MgAg3In3, (0001)-oriented slab, around 11 Å in thickness, indices relative to the ordered structure's axes, outermost In exchanged for Tl / TM (remark: doubtful) / WF: 3.87 eV
TiTaC2 in P-3m1, no. 164, (10-10) surface plane, 8.9 Å slab / r2SCAN / WF: 4.15 eV
CoPdNi2 in P4/mmm, no. 123, (110) surface plane, 9.1 Å slab / HSE06 (remark: doubtful: the run may have ended in a false, metastable or unconverged electronic or spin state) / WF: 4.47 eV
LuZnSn2 in P4/nmm, (100) surface, 8.5 Å film / r2SCAN / WF: 4.01 eV